Task: estimate the r²SCAN result for Ca6Au5P7 [P-62m].
Answer: mass per unit volume 6.38 g/cc, E_hull (compound itself excluded from the hull) 86 meV/atom, atomisation energy per atom 3.88 eV per atom and Fermi-level density of states 0.20 per eV per atom

Task: estimate the PBE result for osmium phosphide (Os3P) [P6_3/mmc].
Answer: mass per unit volume 17.87 g/cc, E_hull (compound itself excluded from the hull) 763 meV/atom, atomisation energy per atom 6.62 eV per atom and Fermi-level density of states 0.75 per eV per atom

Task: estimate the PBE result for LiCeAlGe2 [P3m1].
Answer: mass per unit volume 4.89 g/cc, E_hull (compound itself excluded from the hull) 66 meV/atom and atomisation energy per atom 3.82 eV per atom

When MnI2 (hexagonal, P-3m1) is measured, the density is 5.04 g/cm³ (298 K).
Q: What does r²SCAN+U+rVV10 give for manganese iodide (MnI2) [Pnma]?
A: The mass per unit volume is 5.07 g/cc and the E_hull (compound itself excluded from the hull) is 27 meV/atom.

Q: What does r²SCAN give for ZrPtAl [P-62m]?
A: The mass per unit volume is 9.78 g/cc, the E_hull (compound itself excluded from the hull) is -74 meV/atom, the atomisation energy per atom is 6.13 eV per atom and the Fermi-level density of states is 0.65 per eV per atom.

Task: estimate the r²SCAN result for Ti2CoGa8 intermetallic [P4/mmm].
Answer: mass per unit volume 7.13 g/cc, E_hull (compound itself excluded from the hull) 22 meV/atom, atomisation energy per atom 3.67 eV per atom and Fermi-level density of states 0.36 per eV per atom

Q: What does r²SCAN+U give for silver manganese fluoride (AgMnF3) [R3m]?
A: The mass per unit volume is 5.12 g/cc.

Q: What does HSEsol give for sodium thulium silver telluride (Na3Tm5Ag2Te10) [P-3m1]?
A: The mass per unit volume is 6.65 g/cc and the E_hull (compound itself excluded from the hull) is 25 meV/atom.

Measurements on CrO(OH) (Pnma) find a density of 4.286 g/cm³ (bracewellite, X-ray density).
Task: estimate the r²SCAN result for CrO(OH) [Pnma].
Answer: mass per unit volume 4.36 g/cc, E_hull (compound itself excluded from the hull) -18 meV/atom and atomisation energy per atom 4.81 eV per atom

Task: estimate the PBE result for Os7ZnB2 [P-3m1].
Answer: mass per unit volume 18.43 g/cc, E_hull (compound itself excluded from the hull) 40 meV/atom, atomisation energy per atom 7.30 eV per atom and Fermi-level density of states 0.49 per eV per atom

Task: estimate the r²SCAN result for Ce2Ni21B6 [Fm-3m].
Answer: mass per unit volume 8.80 g/cc, E_hull (compound itself excluded from the hull) 11 meV/atom, atomisation energy per atom 5.24 eV per atom and Fermi-level density of states 0.75 per eV per atom

Task: estimate the r²SCAN result for vanadium cobalt silicide (V2Co3Si) [P6_3/mmc].
Answer: mass per unit volume 7.33 g/cc, E_hull (compound itself excluded from the hull) 71 meV/atom, atomisation energy per atom 4.99 eV per atom and Fermi-level density of states 0.86 per eV per atom